Computed values

With HISS, we obtain for La-site Ti in hexagonal lanthanum oxide (P-3m1, No. 164) (total magnetization (μB): 1 for q = 0, 0 for q = -1, metastable minimum for q = -1) (remark: a lower electronic state was found; from an extrapolated curve; such barriers missed their lab check, and real ones can be far lower) a classical capture barrier from the configuration-coordinate curves (electron capture at charge 0) of 0.16 eV and a Marcus capture barrier (electron capture at charge 0) of 0.18 eV.
Calculations on Sr on Zr's site in monoclinic ZrO2 (P21/c) (net spin 1 μB at charge -1 and 0 μB at charge -2) with r2SCAN (remark: one charge is never the lowest (negative U); the host also self-traps holes; from an extrapolated curve; such barriers missed their lab check, and real ones can be far lower) yield a classical capture barrier from the configuration-coordinate curves (hole capture at charge -2) of 0.08 eV and a Marcus capture barrier (hole capture at charge -2) of 0.12 eV.
Calculations on vanadium (V, which isn't a vacancy) on Si's site in 3C-SiC (F-43m) (net spin 1 μB at charge 0 and 2 μB at charge -1) with HSE06 (remark: from an extrapolated curve; such barriers missed their lab check, and real ones can be far lower) yield a classical capture barrier from the configuration-coordinate curves (hole capture at charge -1) of 2.16 eV.
Calculations on In-site Ca in cubic indium oxide (6-fold O-coordinated In site, mean distance 2.18 Å, total magnetic moment 2 μB for q = +1 and 1 μB for q = 0) with HSE06 (remark: the same atoms are lower as another defect; the host also self-traps holes; from an extrapolated curve; such barriers missed their lab check, and real ones can be far lower) yield a classical capture barrier from the configuration-coordinate curves (hole capture at charge 0) of 0.09 eV and a Marcus capture barrier (hole capture at charge 0) of 0.11 eV.
Calculations on Re on Sn's site in rutile SnO2 (P42/mnm) (net spin 0 μB at charge +3 and 1 μB at charge +2) with HISS (remark: such barriers missed their lab check, and real ones can be far lower) yield a classical capture barrier from the configuration-coordinate curves (electron capture at charge +3) of 1.23 eV, a Marcus capture barrier (electron capture at charge +3) of 1.23 eV, a classical capture barrier from the configuration-coordinate curves (hole capture at charge +2) of 0.02 eV and a Marcus capture barrier (hole capture at charge +2) of 0.02 eV.
With DD-r2SCAN, we obtain for a vacancy on the Al sublattice neighboring a vacancy on the N sublattice in w-aluminum nitride (M_tot = 1 μ_B at q = -1, M_tot = 0 μ_B at q = -2) (remark: the carrier changes its orbital on the way; from an extrapolated curve; such barriers missed their lab check, and real ones can be far lower) a classical capture barrier from the configuration-coordinate curves (hole capture at charge -2) of 1.06 eV.
With r2SCAN, we obtain for Hf-site W neighboring a H interstitial defect in ordered Hf0.5Zr0.5O2 (Pc, No. 7) (total magnetization (μB): 2 for q = -1, 1 for q = -2, metastable minimum for q = -1) (remark: such barriers missed their lab check, and real ones can be far lower) a classical capture barrier from the configuration-coordinate curves (electron capture at charge -1) of 0.03 eV and a Marcus capture barrier (electron capture at charge -1) of 0.02 eV.
With HSE06, we obtain for Y-site vanadium in cubic yttrium oxide (Ia-3, No. 206) (6-fold O-coordinated Y site, mean distance 2.28 Å, total magnetic moment 1 μB for q = +1 and 2 μB for q = 0) (remark: a real capture probably passes through an excited state; the host also self-traps holes; from an extrapolated curve; such barriers missed their lab check, and real ones can be far lower) a classical capture barrier from the configuration-coordinate curves (hole capture at charge 0) of 0.42 eV.
Calculations on Cd-site Ta in sphalerite-type cadmium telluride (M_tot = 1 μ_B at q = +2, M_tot = 2 μ_B at q = +1) with DD-r2SCAN (remark: such barriers missed their lab check, and real ones can be far lower) yield a classical capture barrier from the configuration-coordinate curves (electron capture at charge +2) of 0.97 eV, a Marcus capture barrier (electron capture at charge +2) of 1.04 eV, a classical capture barrier from the configuration-coordinate curves (hole capture at charge +1) of 0.08 eV and a Marcus capture barrier (hole capture at charge +1) of 0.07 eV.
Calculations on Ti-site Cr in rutile titanium dioxide (P42/mnm, No. 136) (M_tot = 1 μ_B at q = +1, M_tot = 2 μ_B at q = 0) with HSE06 (remark: depends on the cell's size; such barriers missed their lab check, and real ones can be far lower) yield a classical capture barrier from the configuration-coordinate curves (electron capture at charge +1) of 0.60 eV and a Marcus capture barrier (electron capture at charge +1) of 0.61 eV.
With r2SCAN, we obtain for Be-site B in wurtzite beryllium oxide (P63mc, No. 186) (total magnetization (μB): 0 for q = -3, 1 for q = -4, metastable minimum for q = -4) (remark: the same atoms are lower as another defect; an unsure charge correction; one vibration describes it poorly; such barriers missed their lab check, and real ones can be far lower) a classical capture barrier from the configuration-coordinate curves (electron capture at charge -3) of 0.54 eV and a Marcus capture barrier (electron capture at charge -3) of 0.43 eV.
With HISS, we obtain for O-site C neighboring Hf-site Sn in monoclinic hafnium oxide (O site with 3 Hf ligands, mean bond length 2.08 Å, net spin moment 0 μB when the charge is +2 and 1 μB when it is +1, metastable geometry at charge +2) (remark: a lower electronic state was found; one charge is never the lowest (negative U); such barriers missed their lab check, and real ones can be far lower) a classical capture barrier from the configuration-coordinate curves (electron capture at charge +2) of 1.15 eV and a Marcus capture barrier (electron capture at charge +2) of 1.01 eV.
With r2SCAN, we obtain for B-site Mg in c-boron nitride (M_tot = 1 μ_B at q = 0, M_tot = 0 μ_B at q = -1) (remark: depends on the cell's size; from an extrapolated curve; such barriers missed their lab check, and real ones can be far lower) a classical capture barrier from the configuration-coordinate curves (hole capture at charge -1) of 0.04 eV.
With r2SCAN, we obtain for Si-site Mg neighboring Si on the N site in beta-silicon nitride (N site with 3 Si ligands, mean bond length 1.74 Å, net spin moment 0 μB when the charge is -1 and 1 μB when it is -2, metastable geometry at charge -1) (remark: from an extrapolated curve; such barriers missed their lab check, and real ones can be far lower) a classical capture barrier from the configuration-coordinate curves (electron capture at charge -1) of 0.03 eV.
With HISS, we obtain for Pd on Ga's site in zinc-blende GaP (F-43m) (net spin 2 μB at charge -1 and 1 μB at charge -2) (remark: the spin is unsure; from an extrapolated curve; such barriers missed their lab check, and real ones can be far lower) a classical capture barrier from the configuration-coordinate curves (electron capture at charge -1) of 0.83 eV.
With HSE06, we obtain for Ga-site Fe neighboring a F interstitial defect in wurtzite gallium nitride (P63mc, No. 186) (M_tot = 4 μ_B at q = 0, M_tot = 5 μ_B at q = -1) (remark: the same atoms are lower as another defect; such barriers missed their lab check, and real ones can be far lower) a classical capture barrier from the configuration-coordinate curves (electron capture at charge 0) of 0.78 eV, a Marcus capture barrier (electron capture at charge 0) of 1.06 eV and a Marcus capture barrier (hole capture at charge -1) of 0.03 eV.
With r2SCAN, we obtain for Mg on Si's site next to interstitial Li in alpha-quartz SiO2 (P3221) (net spin 2 μB at charge +1 and 1 μB at charge 0) (remark: the spin is unsure; such barriers missed their lab check, and real ones can be far lower) a classical capture barrier from the configuration-coordinate curves (hole capture at charge 0) of 0.03 eV and a Marcus capture barrier (hole capture at charge 0) of 0.04 eV.
Calculations on O-site N in quartz-type germanium dioxide (M_tot = 2 μ_B at q = +1, M_tot = 1 μ_B at q = 0) with DD-r2SCAN (remark: the same atoms are lower as another defect; from an extrapolated curve; such barriers missed their lab check, and real ones can be far lower) yield a classical capture barrier from the configuration-coordinate curves (electron capture at charge +1) of 1.37 eV and a classical capture barrier from the configuration-coordinate curves (hole capture at charge 0) of 0.30 eV.
Calculations on N on O's site next to a vacancy of Zn in InGaZnO4 (P2/m) (with its cations ordered, on the O site with 2 Ga + 2 Zn neighbours at a mean 1.99 Å, net spin 2 μB at charge +1 and 1 μB at charge 0) with r2SCAN (remark: one charge is never the lowest (negative U); such barriers missed their lab check, and real ones can be far lower) yield a classical capture barrier from the configuration-coordinate curves (electron capture at charge +1) of 0.15 eV.
With r2SCAN, we obtain for Zn-site Ir in wurtzite zinc oxide (M_tot = 0 μ_B at q = +3, M_tot = 1 μ_B at q = +2) (remark: one charge would lose its carrier to a band; from an extrapolated curve; such barriers missed their lab check, and real ones can be far lower) a classical capture barrier from the configuration-coordinate curves (electron capture at charge +3) of 0.05 eV.
Calculations on Co on Zn's site in ZnTe (F-43m) (net spin 3 μB at charge 0 and 2 μB at charge -1) with HSE06 (remark: from an extrapolated curve; such barriers missed their lab check, and real ones can be far lower) yield a classical capture barrier from the configuration-coordinate curves (electron capture at charge 0) of 0.40 eV.
Calculations on Zn-site Cr in zinc-blende ZnS (M_tot = 4 μ_B at q = 0, M_tot = 5 μ_B at q = -1) with HSE06 (remark: such barriers missed their lab check, and real ones can be far lower) yield a classical capture barrier from the configuration-coordinate curves (electron capture at charge 0) of 0.14 eV and a Marcus capture barrier (electron capture at charge 0) of 0.14 eV.
With r2SCAN, we obtain for Mo on Ga's site in beta-Ga2O3 (C2/m) (on the Ga site with 6 O neighbours at a mean 2.00 Å, net spin 0 μB at charge +3 and 1 μB at charge +2, in a metastable form at charge +3) (remark: the host also self-traps holes; such barriers missed their lab check, and real ones can be far lower) a classical capture barrier from the configuration-coordinate curves (hole capture at charge +2) of 0.05 eV and a Marcus capture barrier (hole capture at charge +2) of 0.05 eV.
With HSE06, we obtain for Al-site C in sapphire (alumina) (total magnetization (μB): 0 for q = -1, 1 for q = -2, metastable minimum for q = -1) (remark: it has rearranged away from the named sites; one charge is never the lowest (negative U); one vibration describes it poorly; such barriers missed their lab check, and real ones can be far lower) a classical capture barrier from the configuration-coordinate curves (electron capture at charge -1) of 0.06 eV, a Marcus capture barrier (electron capture at charge -1) of 0.00 eV and a Marcus capture barrier (hole capture at charge -2) of 1.07 eV.
Calculations on Sn on a lattice site neighboring Zn on a lattice site in silicon-I (M_tot = 0 μ_B at q = 0, M_tot = 1 μ_B at q = -1) with HSE06 (remark: from an extrapolated curve; such barriers missed their lab check, and real ones can be far lower) yield a classical capture barrier from the configuration-coordinate curves (electron capture at charge 0) of 0.77 eV.
With r2SCAN, we obtain for O on the N site in sinoite (disilicon dinitride oxide) (M_tot = 0 μ_B at q = +1, M_tot = 1 μ_B at q = 0) (remark: one charge is never the lowest (negative U); one vibration describes it poorly; such barriers missed their lab check, and real ones can be far lower) a classical capture barrier from the configuration-coordinate curves (hole capture at charge 0) of 0.33 eV.
Calculations on O-site N in rhombohedral lanthanum aluminate (R-3c, No. 167) (total magnetization (μB): 0 for q = +3, 1 for q = +2, metastable minimum for q = +3) with DD-r2SCAN (remark: a lower electronic state was found; one charge is never the lowest (negative U); one vibration describes it poorly; such barriers missed their lab check, and real ones can be far lower) yield a classical capture barrier from the configuration-coordinate curves (hole capture at charge +2) of 0.22 eV.
With HSE06, we obtain for a vacancy on the Se sublattice in sphalerite zinc selenide (M_tot = 1 μ_B at q = +1, M_tot = 0 μ_B at q = 0) (remark: one charge is never the lowest (negative U); one vibration describes it poorly; such barriers missed their lab check, and real ones can be far lower) a classical capture barrier from the configuration-coordinate curves (electron capture at charge +1) of 0.02 eV.
With HSE06, we obtain for a single vacancy neighboring a F interstitial defect in germanium-I (M_tot = 2 μ_B at q = -1, M_tot = 1 μ_B at q = -2) (remark: the spin is unsure; a lower electronic state was found; from an extrapolated curve; such barriers missed their lab check, and real ones can be far lower) a classical capture barrier from the configuration-coordinate curves (electron capture at charge -1) of 0.01 eV, a Marcus capture barrier (electron capture at charge -1) of 0.01 eV and a Marcus capture barrier (hole capture at charge -2) of 0.22 eV.
Calculations on Ga-site Ta in CuAu-type In0.5Ga0.5As (M_tot = 0 μ_B at q = +2, M_tot = 1 μ_B at q = +1) with r2SCAN (remark: such barriers missed their lab check, and real ones can be far lower) yield a classical capture barrier from the configuration-coordinate curves (electron capture at charge +2) of 0.07 eV, a Marcus capture barrier (electron capture at charge +2) of 0.07 eV, a classical capture barrier from the configuration-coordinate curves (hole capture at charge +1) of 0.02 eV and a Marcus capture barrier (hole capture at charge +1) of 0.02 eV.
Calculations on a H interstitial defect in zinc-blende aluminum arsenide (F-43m, No. 216) (M_tot = 0 μ_B at q = +1, M_tot = 1 μ_B at q = 0) with r2SCAN (remark: a lower electronic state was found; one charge is never the lowest (negative U); one vibration describes it poorly; such barriers missed their lab check, and real ones can be far lower) yield a classical capture barrier from the configuration-coordinate curves (hole capture at charge 0) of 0.03 eV.